Simulation summary

rutile GeO2, Ir substitutional on Ge by r2SCAN with HSE06 band edges -> highest stable charge 2 e, lowest stable charge -1 e
clean bixbyite Y2O3(111) surface, etch step *OH + *OH → *O + H2O(g) (H2O forming from OH and a neighbouring OH; once the site has reacted with 2 HBr), 1.94 nm² cell by HSE06-D3(BJ)//r2SCAN+rVV10 -> theoretical gap of the thin slab with its surface states (after the step, with any gaseous product gone) 4.29 eV, highest occupied level of the slab (after the step, with any gaseous product gone, relative to vacuum) -6.88 eV, lowest unoccupied level of the slab (after the step, with any gaseous product gone, relative to vacuum) -2.59 eV
ZrSiO4 in I41/amd, Al on Si's site, charge +1, spin 1, about C2 symmetry, nucleus: Zr with 8 O at 2.06 to 2.30 Å, 2.22 Å from the atom with the most spin, mean of 2 alike by r2SCAN on HSE06 geometries (remark: a lower, rearranged state exists; the sign means little, as η is near 1) -> quadrupole coupling eQVzz/h of ⁹¹Zr -17.8 MHz
amorphous Na2Si2O5, one N2 molecule, at one cell's bottleneck, in a ring of 4 Na, 3 Si and 7 O atoms, centred 1.28 Å from the nearest atom of the undisturbed glass, closest contact N to Na 2.48 Å by r2SCAN+rVV10 (remark: not checked against measurements; a learned potential made the glass; bonds of the glass change; a lower path may be missing) -> barrier to permeation (highest point of the easiest path through the glass, relative to the free gas) 1.42 eV, barrier to diffusion (highest point of the easiest path through the glass, relative to the lowest site) 1.46 eV, zero-point correction to the barrier to permeation 0.05 eV
HfS2(P-3m1):Re_Hf 11.1%, 1.7×10²¹ cm⁻³, bulk layered crystal, periodic array of neutral dopants, at the undoped r2SCAN+rVV10 lattice, no spin-orbit coupling by TASK on r2SCAN+rVV10 geometries (remark: not checked against measurements; other states lie between the host-like edges) -> theoretical change in the band gap on doping (between the host-like band edges) -0.017 eV
In-Ga-Zn oxide (amorphous, 2:1:3 metal atomic ratio), O atom (bonded to 1 In and 3 Zn at 1.96 to 2.30 Å), defect-free, quenched sample 4 by r2SCAN with semicore states (remark: such values missed their lab check; a learned potential made the glass) -> quadrupole coupling C_Q of ¹⁷O 3.07 MHz
alpha-Al2O3 in R-3c, F on O's site next to interstitial H, net spin 1 μB at charge -1 and 0 μB at charge -2, in a metastable form at charge -1 by DD-r2SCAN + one-dimensional multiphonon theory with HSE06 coupling (remark: one charge is never the lowest (negative U); it has rearranged away from the named sites; such values missed their lab check badly, and real capture can be far faster) -> direct multiphonon capture cross-section at 300 K (electron capture at charge -1) 5.4e-16 cm²
[Ba(C2H3O2)(H2O)8]+ in water, tricapped trigonal prismatic, singlet, ligand bound by 1 carboxyl O; ligand, in any protonation state: acetate by B3LYP-D4/C-PCM with no outer waters -> bond length from Ba to the ligand's carboxyl O 2.780 Å, shortest bond length from Ba to water 2.838 Å, longest bond length from Ba to water 2.911 Å
tetragonal BaTiO3 in P4mm, Pd on Ti's site, in the growth that favours it most, with chemical potentials relative to the elements of -0.08 eV for Pd and -8.63 eV for Ti by r2SCAN with HSE06 band edges (remark: the perfect host is probably unstable at 0 K; not checked against measurements) -> formation energy with Fermi level at valence band top (charge 0) 0.52 eV, formation energy with Fermi level at valence band top (charge -1) 2.31 eV, formation energy with Fermi level at valence band top (charge -2) 4.36 eV, formation energy with Fermi level in mid gap 0.52 eV
gas-phase protolysis Cu(hfac)(vtms) + HI → Cu(vtms)I + Hhfac, Hhfac: hexafluoroacetylacetone (enol), hfac: hexafluoroacetylacetonate, vtms: vinyltrimethylsilane, SiC5H12 by transition-state theory with Eckart tunneling on r2SCAN-D4//ωB97X-D3(BJ) (remark: the same calculation in ωB97M-V missed its lab check on rates) -> log10 of the rate constant in cm³ molecule⁻¹ s⁻¹ (100 °C, high-pressure limit) -15.2, log10 of the rate constant in cm³ molecule⁻¹ s⁻¹ (200 °C, high-pressure limit) -15.0, log10 of the rate constant in cm³ molecule⁻¹ s⁻¹ (300 °C, high-pressure limit) -14.8, log10 of the rate constant in cm³ molecule⁻¹ s⁻¹ (400 °C, high-pressure limit) -14.6
monoclinic ZrO2 in P21/c, Ti on Zr's site next to Y on Zr's site, charge -1 by r²SCAN (remark: such values missed their lab check) -> initial-state O 1s binding-energy shift from the perfect crystal (one atom 0.7 Å from the defect's centre) 0.07 eV, initial-state O 1s binding-energy shift from the perfect crystal (one atom 2.3 Å from the defect's centre) 0.02 eV, initial-state O 1s binding-energy shift from the perfect crystal (one atom 2.4 Å from the defect's centre) 0.09 eV, initial-state O 1s binding-energy shift from the perfect crystal (one atom 2.5 Å from the defect's centre) -0.34 eV, initial-state O 1s binding-energy shift from the perfect crystal (one atom 3.0 Å from the defect's centre, the lower in value of 2 sorts there) -0.51 eV, initial-state O 1s binding-energy shift from the perfect crystal (one atom 3.0 Å from the defect's centre, the higher in value of 2 sorts there) -0.25 eV
ordered Hf0.5Zr0.5O2 in No. 7, Co substitutional on Hf, polar orthorhombic phase, Hf and Zr in alternate (001) planes, charge -1, spin 2, about C1 symmetry, nucleus: Zr with 7 O at 2.00 to 2.29 Å, 3.54 Å from the atom with the most spin by r2SCAN on HSE06 geometries -> net spin on the atom (in its Voronoi cell) 0.007 electrons